When Ar trapped at a vacancy in tungsten in Im-3m (p(Ar) = 1 bar, vacancies in thermal equilibrium, compound formation neglected) is calculated with r2SCAN (remark: not checked against measurements), the log10 of the solubility in Ar atoms per host atom (100 °C) is -142.1, the log10 of the solubility in Ar atoms per host atom (400 °C) is -81.5 and the log10 of the solubility in Ar atoms per host atom (800 °C) is -53.4.
When an Ar interstitial defect (Ar_i) in Al3Ni2 in P-3m1 (in a 1 bar argon atmosphere, barring compound formation) is calculated with r2SCAN (remark: not checked against measurements), the log10 of the solubility in Ar atoms per host atom (100 °C) is -98.5, the log10 of the solubility in Ar atoms per host atom (400 °C) is -57.5 and the log10 of the solubility in Ar atoms per host atom (800 °C) is -38.5.